r2SCAN run on trigonal SrVSeO6 [No. 163] finished: average Sr Bader charge = 1.72 e, average V Bader charge = 2.20 e, average Se Bader charge = 2.85 e, average O Bader charge = -1.13 e
r2SCAN run on tetragonal MgRhAs [No. 129] finished: position of the reflectivity dip = 530 nm, reflectance at the local minimum of the reflection spectrum = 31 %
r2SCAN+rVV10 run on tetragonal MgSnGeBr6 [No. 102] finished: electron occupation of the 4p subshell per bromine atom = 5.5, normalized first moment of the occupied Br 4p projected density of states about the VBM = -2.61 eV
r2SCAN run on tetragonal Ti2CoNi [No. 123] finished: volume-specific absorption cross-section σ_abs/V of a small sphere in H₂O (400–700 nm) = 9.4 μm²/μm³, volume-specific absorption cross-section σ_abs/V of a small sphere in H₂O (700–1350 nm) = 7.9 μm²/μm³
r2SCAN run on rhombohedral Sr2Rh5B2 [No. 166] finished: DOS at EF = 0.62 per eV per atom
r2SCAN+U run on trigonal LiSrPuBr6 [No. 163] finished: shortest Li–Br bond length = 2.77 angstrom, shortest Pu–Br bond length = 2.89 angstrom, shortest Sr–Br bond length = 3.07 angstrom
r2SCAN+rVV10 run on rhombohedral PbInSeI [No. 160] finished: mean atomic volume = 34.2 Å³/atom
HSE06 run on cubic Cs2NaAgF6 [No. 225] finished: computed minimum direct energy gap = 2.87 eV